First-principles data

## Sn/MgO(100) (single adatom, bare surface)
HSE06//r²SCAN+rVV10 results
remark: the same calculation in r2SCAN+rVV10 missed its lab check on barriers; assumes that the spin changes freely along the path
ΔE_hop, easy direction: 0.726 eV

## B adatom on Ir(100)
PBEsol results
remark: the same calculation in r2SCAN+rVV10 missed its lab check on barriers
ΔE_hop, easy direction: 1.804 eV

## H adatom on Fe(100)
r²SCAN+rVV10 results
remark: this method missed its lab check on barriers
ΔE_hop, easy direction: 0.135 eV

## S adatom on Hf(0001)
r²SCAN+rVV10 results
remark: this method missed its lab check on barriers; the slab's magnetism may be an artefact
ΔE_hop, easy direction: 0.298 eV

## individual bismuth atom adsorbed on Si(111) whose outermost atoms are each terminated by one hydrogen atom
PBEsol results
remark: the same calculation in r2SCAN+rVV10 missed its lab check on barriers; it has partly or wholly broken a bond of the surface
ΔE_hop, easy direction: 1.044 eV

## Mn adatom on Rh(111)
r²SCAN+rVV10 results
remark: this method missed its lab check on barriers; the slab's magnetism may be an artefact
ΔE_hop, easy direction: 0.113 eV

## Cu monomer on Ta(110) with a quarter of the first-layer atoms replaced by Ge
RPBE results
remark: not checked against measurements; the adatom is metastable, as it's lower once it enters or rearranges the surface; the clean slab's structure differs between functionals; the added element's arrangement is assumed
ΔE_hop, easy direction: 0.366 eV

## a single Hf adatom on TiN(111), with a full layer of NH in the places of the next N
RPBE results
remark: the same calculation in r2SCAN+rVV10 missed its lab check on barriers; the adatom is metastable, as it's lower once it enters or rearranges the surface; it has partly or wholly broken a bond of the surface; an idealized termination
ΔE_hop, easy direction: 1.438 eV